Computed values

formula  symmetry  system  method  remark  result
As2S2O  C2, No. 5  -  DFT-LDA  -  effective mass of electrons 0.37 m₀
YSc2Zn  P4mm  neutral H interstitial, 32-atom cell  r²SCAN+SOC  -  N(E) within ~0.4 eV of E_F 1.206 states/eV per atom
SrNi2P2 (strontium nickel phosphide)  I4/mmm, No. 139  (100)-oriented surface, 11.7 Å film  HISS  -  N(E) within ~0.2 eV of E_F 0.395 states/eV per atom
TbZrSb (terbium zirconium antimonide)  I4/mmm, No. 139  (100)-oriented surface, 4.2 Å film  DFT (PBEsol)  -  magnetic moment per atom 2.24 μB per atom
intermetallic Ca4RhPd3  P4/mmm, No. 123  neutral antisite rhodium on the calcium sublattice, 32-atom cell, from the pure elements  DFT (PBEsol)  -  defect formation energy 1.92 eV
ZrCuGe (zirconium copper germanide)  P4/nmm, No. 129  -  DFT (r2SCAN)  -  a-axis length 3.812 Å; c lattice constant 6.720 Å
(010)-oriented monoclinic wolframite-type CuWO4 surface  -  16.6 Å film  HSEsol  not the ground state  valence band maximum below the vacuum level 9.20 eV
AgTaS3  Cmcm  Au substituting for Ag, 1 in 6  HSE12s  doubtful: the average over energy may be far from the value at the Fermi level itself, and can even change the other way  N(E) within ~0.4 eV of E_F 0.011 states/eV per atom
ordered ZrSi0.5Ge0.5O4  I-4m2, No. 119  -  SOGGA  -  harmonic mean of the directional hole effective masses 2.713 m₀; Hill-averaged shear modulus G_H 92.17 GPa; Young's modulus (Voigt–Reuss–Hill average) 241.8 GPa; elastic stiffness constant C11 379.8 GPa; elastic stiffness constant C12 77.71 GPa; elastic stiffness constant C13 147.1 GPa
ordered YSc1.5In1.5N4  Cmm2, No. 35  neutral missing scandium atom (site 1 of 2), 32-atom cell  DFT (PBEsol)  doubtful: the moment doesn't fit the electron count, so bands are partly filled on this k-mesh  calculated widest band gap in the vicinity of the Fermi level 1.743 eV; calculated energy of the lowest unoccupied state relative to the highest occupied state 0.000 eV
K2TaSnO6 (potassium tantalum tin oxide)  Fm-3m, No. 225  -  HISS  -  N(E) within ~0.4 eV of E_F 0.406 states/eV per atom
intermetallic Ti3Ta2NbRu6  I4/mmm, No. 139  neutral antisite niobium on the titanium sublattice (site 1 of 2), 24-atom cell  hybrid DFT (HSE06)  -  N(E) within ~0.4 eV of E_F 0.799 states/eV per atom